Within r2SCAN meta-GGA, Ac2AlRhO6 (Fm-3m) is found to have a formation energy of -2.97 eV/atom.
Within r2SCAN meta-GGA, tetragonal CrNbTa4 (P4/mmm, no. 123) is found to have a formation energy of 0.05 eV/atom.
Within r2SCAN+rVV10, monoclinic CuKPuS2Se (P2_1/m, no. 11) is found to have a formation energy of -1.40 eV/atom.
tetragonal Sc8Ti (I4/mmm, no. 139) was studied in r2SCAN meta-GGA, where its formation energy equals 0.10 eV/atom.
Within r2SCAN meta-GGA, orthorhombic Al4CuNiSr2 (Amm2, no. 38) is found to have a formation energy of -0.39 eV/atom.
Within r2SCAN+rVV10, U2H2BrCl3 (P3m1) is found to have a formation energy of -1.62 eV/atom.
Within r2SCAN meta-GGA, monoclinic BCo6P (C2, no. 5) is found to have a formation energy of -0.17 eV/atom.
BeO (Pm-3n) was studied in r2SCAN meta-GGA, where its formation energy equals -2.86 eV/atom. In experiments on BeO (bromellite, P63mc), the formation enthalpy is -145.7 kcal/mol.
Within r2SCAN+rVV10, hexagonal C3H3InO6 (P6_3, no. 173) is found to have a formation energy of -1.11 eV/atom.
Within r2SCAN meta-GGA, monoclinic Na2O4PtZn (P2/m, no. 10) is found to have a formation energy of -1.39 eV/atom.
InGa2Sn2 (I4/mmm) was studied in r2SCAN meta-GGA, where its formation energy equals 0.13 eV/atom.
Within r2SCAN meta-GGA, Ca5Pt (C2/m) is found to have a formation energy of -0.34 eV/atom.
triclinic Rb2TaTe3 (P-1, no. 2) was studied in r2SCAN+rVV10, where its formation energy equals -0.86 eV/atom.
tetragonal Ag8CaIn4 (I4/mmm, no. 139) was studied in r2SCAN meta-GGA, where its formation energy equals -0.09 eV/atom.
Within r2SCAN meta-GGA, orthorhombic Ba2CuLi7N4 (Imm2, no. 44) is found to have a formation energy of -0.47 eV/atom.
Within r2SCAN meta-GGA, hexagonal Au2Mg3RhY3 (P-62m, no. 189) is found to have a formation energy of -0.69 eV/atom.
orthorhombic CrN4SrY2 (Cmcm, no. 63) was studied in r2SCAN meta-GGA, where its formation energy equals -1.40 eV/atom.
monoclinic Ir3Mg2Zn6 (C2/m, no. 12) was studied in r2SCAN meta-GGA, where its formation energy equals -0.28 eV/atom.
Within r2SCAN meta-GGA, hexagonal Cd2Dy (P6/mmm, no. 191) is found to have a formation energy of -0.38 eV/atom.
Within r2SCAN meta-GGA, tetragonal NaO4VZn (I-4, no. 82) is found to have a formation energy of -2.23 eV/atom.
Within r2SCAN meta-GGA, Pd4CuAl3 (P4/mmm) is found to have a formation energy of -0.75 eV/atom.
Within r2SCAN meta-GGA, Co2Ni6Rh (C2/m) is found to have a formation energy of 0.01 eV/atom.
olivine FeO4P (Pnma, no. 62) was studied in r2SCAN+U, where its formation energy equals -2.19 eV/atom. As measured, it has a formation enthalpy of -299.6 kcal/mol (heterosite).
Within r2SCAN meta-GGA, orthorhombic Ca3PdRh (Fmmm, no. 69) is found to have a formation energy of -0.44 eV/atom.
Within r2SCAN meta-GGA, Mn2Ir (Pnma) is found to have a formation energy of -0.36 eV/atom.
Cu6Ag (I4/mmm) was studied in r2SCAN meta-GGA, where its formation energy equals 0.05 eV/atom.
Within r2SCAN+rVV10, rhombohedral AuBr2Li (R-3m, no. 166) is found to have a formation energy of -0.85 eV/atom.
orthorhombic CrK2S4 (Pnma, no. 62) was studied in r2SCAN+rVV10, where its formation energy equals -0.98 eV/atom.
monoclinic AgBr5CuK (C2/c, no. 15) was studied in r2SCAN+rVV10, where its formation energy equals -0.73 eV/atom.
Within r2SCAN meta-GGA, YNi4Zn (P-6m2) is found to have a formation energy of -0.33 eV/atom.
Within r2SCAN meta-GGA, hexagonal Ag3InZn3 (P6_3/m, no. 176) is found to have a formation energy of -0.02 eV/atom.
Within r2SCAN meta-GGA, orthorhombic Ag3Al4 (Imm2, no. 44) is found to have a formation energy of 0.01 eV/atom.